{"formula": "CaBe2P2", "sg": "P-3m1", "xc": "HSE06 hybrid DFT", "theoretical minimum direct band gap [eV]": 2.16, "calculated density [g/cm^3]": 2.50}
{"formula": "Ti5B2C4", "sg": "No. 166", "xc": "DFT (PBE)", "calculated density [g/cm^3]": 4.78, "cohesive energy [eV atom⁻¹]": 7.28, "density of states at the Fermi level [per eV per atom]": 0.16}
{"formula": "PdBr4", "sg": "No. 13", "case": "gap: HSE06, wavelength: 589, thickness: 500", "xc": "r2SCAN with independent particles and HSE06's gap", "ion-clamped dielectric constant within the independent-particle approximation (IPA)": 12.62}
{"formula": "Li2FeInO4", "sg": "No. 119", "xc": "r2SCAN+U", "ΔE_f [eV atom⁻¹]": -2.0}
{"formula": "CsBiS2", "sg": "R-3m", "xc": "DFT (PBE)", "magnetic moment [μB per atom]": 0.0}
{"formula": "Rb3K5O4", "sg": "P-43m", "xc": "DD-r2SCANH with spin-orbit coupling", "lowest direct band-to-band transition energy minus band gap in DD-r2SCANH [eV]": 0.00}
{"formula": "post-perovskite CaRuO3", "xc": "r2SCAN meta-GGA", "ΔE_f [eV atom⁻¹]": -2.1}
{"formula": "Hg3OCl2", "sg": "Imma", "xc": "r2SCAN+rVV10", "magnetic moment [μB per atom]": 0.0}
{"formula": "Sc2Be3C3", "sg": "No. 194", "xc": "DFT (PBE)", "ΔE_f [eV atom⁻¹]": -0.4}
{"formula": "K2SiP2", "sg": "No. 72", "xc": "LAK", "ΔE_f [eV atom⁻¹]": -0.6}
{"formula": "Ba2IrNbO6", "sg": "Fm-3m", "xc": "r2SCAN meta-GGA", "calculated density [g/cm^3]": 8.16, "E_hull (compound itself excluded from the hull) [meV atom⁻¹]": 10, "cohesive energy [eV atom⁻¹]": 6.08}
{"formula": "SrSnS3", "sg": "No. 62", "xc": "DFT (PBE)", "calculated density [g/cm^3]": 4.30, "E_hull (compound itself excluded from the hull) [meV atom⁻¹]": 27, "cohesive energy [eV atom⁻¹]": 3.89}